First-principles data

crystal	symmetry	case	theory	remark	result	expt.
RhCoAl2	P4/mmm	(110) surface, 6.2 Å film	PBEsol	doubtful: it includes the strain energy of another functional's geometry	E_surf 2.34 J m⁻²	-
AlPS4	I-4	(100) surface, 8.3 Å film	LDA	-	valence band maximum below the vacuum level 6.58 eV	-
InSbTe3	R3m, no. 160	2D form, 2 monolayers	PBE+D3(BJ)	-	cleaving energy 0.49 J m⁻²	-
GeSi7	P-4m2	P substituting for Si (site 4 of 4), under -3% of biaxial strain in the (001) plane, 1 in 28	GFN1-xTB (tight binding)	-	calculated energy of the lowest unoccupied state relative to the highest occupied state 0.000 eV	-
InGaAsSb	Pm, no. 6	-	PBEsol	-	cell parameter a 6.089 Å; lattice parameter b 4.306 Å; lattice constant c 8.652 Å; angle β between the conventional lattice vectors a and c 90.04 °	-
SnBiSbTe4	R3m, no. 160	2D form, thickness 1 layer	rev-vdW-DF2	-	electron affinity (EA) 4.47 eV	-
YAl3F12	Im-3m, no. 229	-	r2SCAN	-	ΔEf -3.96 eV per atom	-
AlInN2	P4/mmm, no. 123	(110) facet, slab thickness = 8.8 Å	HSE06@PBE	-	calculated min. direct gap 2.649 eV	Al0.5In0.5N (alloy, wurtzite, P63mc): optical gap = 2.56 eV (film, sputtered on sapphire, degenerate n-type 10^20-10^21 cm-3, Burstein-Moss shifted)
ScCdInO4	R3m	neutral Cd interstitial, 28-atom cell	PBEsol	-	largest displacement magnitude among host-lattice atoms 0.183 Å	-
Al2CO	P-6m2, no. 187	(11-20) facet, slab thickness = 8.6 Å	PBEsol	-	E_surf 1.34 J m⁻²	-
Sc3Pb	I4/mmm	(100) surface, 4.3 Å film	PET-MAD-S 1.6 (machine-learned potential)	-	E_surf 1.16 J m⁻²	-
ZrSi2	Cmcm	neutral Zr interstitial, 30-atom cell	PBE	-	density of states within about 0.4 eV of the Fermi energy 0.395 states/eV per atom	-